Calculated properties

Compound & Symmetry & Case & Theory & Remark & Result \\
\hline
AlN (aluminium nitride) & - & O–Zr defect pair (ON–ZrAl), charge -1, spin 1/2, about Cs symmetry, nucleus: Al with 4 N at 1.85 to 1.89 Å, 3.32 Å from the atom with the most spin, mean of 2 alike & PBEsol on HSE06 geometries & - & quadrupole coupling eQVzz/h of ²⁷Al -2.31 MHz; net spin on the atom (in its Voronoi cell) 0.007 electrons \\
alpha-aluminum(III) oxide & R$\bar{3}$c & Ca–Y defect pair (CaAl–YAl), charge 0, spin 1/2, about C1 symmetry, nucleus: Al with 6 O at 1.81 to 1.98 Å, 1.96 Å from the atom with the most spin & HSE06 & the sign means little, as η is near 1 & quadrupole coupling eQVzz/h of ²⁷Al 3.61 MHz; field-gradient asymmetry η 0.98 \\